Computed values

K2UTeO7 [P2_1/c]
functional: DFT-r2SCAN
elastic stiffness C44: 37.4 GPa
elastic stiffness C55: 13.6 GPa
elastic stiffness C66: 45.4 GPa
elastic stiffness C15: 4.0 GPa
elastic stiffness C25: 22.3 GPa
elastic stiffness C35: 25.0 GPa

Tl2Fe3S4 [Ibam]
functional: DFT-r2SCAN
elastic stiffness C11: 67.3 GPa
elastic stiffness C12: 31.9 GPa
elastic stiffness C13: 27.9 GPa
elastic stiffness C22: 62.7 GPa
elastic stiffness C23: 32.1 GPa
elastic stiffness C33: 62.7 GPa

Co2P-type MnFeP
functional: DFT-r2SCAN
elastic stiffness C11: 269 GPa
elastic stiffness C12: 91.5 GPa
elastic stiffness C13: 129 GPa
elastic stiffness C22: 321 GPa
elastic stiffness C23: 166 GPa
elastic stiffness C33: 375 GPa

Sc2ZrPtO [P4/mmm]
functional: DFT-r2SCAN
elastic stiffness C11: 266 GPa
elastic stiffness C12: 101 GPa
elastic stiffness C13: 87.3 GPa
elastic stiffness C33: 302 GPa
elastic stiffness C44: 64.5 GPa
elastic stiffness C66: 48.1 GPa

praseodymium metaphosphate [C222_1]
functional: DFT-r2SCAN
elastic stiffness C11: 174 GPa
elastic stiffness C12: 67.6 GPa
elastic stiffness C13: 29.5 GPa
elastic stiffness C22: 156 GPa
elastic stiffness C23: 12.5 GPa
elastic stiffness C33: 131 GPa

SrPtZn2Sn [Imm2]
functional: DFT-r2SCAN
elastic stiffness C44: 25.7 GPa
elastic stiffness C55: 35.5 GPa
elastic stiffness C66: 17.1 GPa

WCr4 [I4/m]
functional: DFT-r2SCAN
elastic stiffness C11: 324 GPa
elastic stiffness C12: 73.5 GPa
elastic stiffness C13: 33.9 GPa
elastic stiffness C33: 338 GPa
elastic stiffness C44: 104 GPa
elastic stiffness C66: 137 GPa

potassium trifluoroargentate(II) [Pnma]
functional: DFT-r2SCAN
elastic stiffness C44: 10.2 GPa
elastic stiffness C55: 22.2 GPa
elastic stiffness C66: 15.7 GPa

Hg3ZnSe4 [I-42m]
functional: r2SCAN+rVV10
elastic stiffness C11: 66.8 GPa
elastic stiffness C12: 48.6 GPa
elastic stiffness C13: 50.2 GPa
elastic stiffness C33: 67.9 GPa
elastic stiffness C44: 22.2 GPa
elastic stiffness C66: 24.0 GPa

BaCr2(SeO3)4 [P-1]
functional: r2SCAN+U
elastic stiffness C24: 15.7 GPa
elastic stiffness C25: -2.9 GPa
elastic stiffness C26: -1.2 GPa
elastic stiffness C34: 12.8 GPa
elastic stiffness C35: 9.1 GPa
elastic stiffness C36: 11.0 GPa

NbPd [P4/mmm]
functional: DFT-r2SCAN
elastic stiffness C11: 361 GPa
elastic stiffness C12: 102 GPa
elastic stiffness C13: 148 GPa
elastic stiffness C33: 328 GPa
elastic stiffness C44: 115 GPa
elastic stiffness C66: 16.4 GPa

iron orthosilicate olivine
functional: r2SCAN+U
elastic stiffness C44: 34.2 GPa
elastic stiffness C55: 58.8 GPa
elastic stiffness C66: 24.8 GPa